Calculated properties

[SCAN0] YSc₆InN₈ (No. 65): computed direct gap Eg,dir = 2.427 eV
[GGA-PBEsol] Ga₂Al₂As₃Sb (No. 38) (remark: doubtful: the gap is so narrow that the bands may be crossed or inverted): computed direct gap Eg,dir = 0.086 eV
[DD-r²SCANH] MgBi2Te4 (R-3m), +1.2% shear strain between [0001] and [1-100]: computed direct gap Eg,dir = 1.240 eV
[DSH] Ca₂Ga₄SO₇ (No. 160): computed direct gap Eg,dir = 4.372 eV
[HSE06 hybrid DFT] OsGa3 (P42/mnm), at 6 GPa: computed direct gap Eg,dir = 1.496 eV
[GGA-PBEsol] K2CaSn2S4 (C2/m), +1.2% biaxial strain in the (100) plane: computed direct gap Eg,dir = 1.132 eV
[r²SCANh] YScN₂ (No. 59), biaxial ε∥ = -0.75%, (001) plane: computed direct gap Eg,dir = 1.013 eV
[HSE06 hybrid DFT] Al3As2Sb (P3m1), at 1 GPa: computed direct gap Eg,dir = 1.093 eV
[PBEsol+D3(BJ)] AuAsO₄ (No. 15), constrained to the AuPO₄ lattice: computed direct gap Eg,dir = 2.017 eV
[DD-PBE0] PbSiO4 (P-421m): computed direct gap Eg,dir = 1.820 eV
[HSE12s] RaAuSeF (No. 129): computed direct gap Eg,dir = 1.142 eV, directional harmonic mean hole mass ⟨1/mh*⟩⁻¹ = 0.534 m_e
[HSE06 hybrid DFT] beryllium monosulfide (No. 136), +0.5% uniaxial deformation along [001]: computed direct gap Eg,dir = 5.005 eV